Simulation summary

clean anatase TiO2 (001) slab, etch step *TiCl2 + HCl(g) → *TiCl2-Cl + H (on 1 O) (HCl splitting its H-Cl bond; once the site has reacted with 2 HCl), 1.28 nm² cell by r2SCAN+rVV10 (remark: the reference surface relaxed to a lower form; the surface is metastable, as it has a lower form) -> r(Ti-Cl) at the TS, bond formed 2.71 Å, Cl-H separation at the saddle point (bond broken in the reaction) 1.40 Å, lower bound on the imaginary frequency of the transition state 280 cm^-1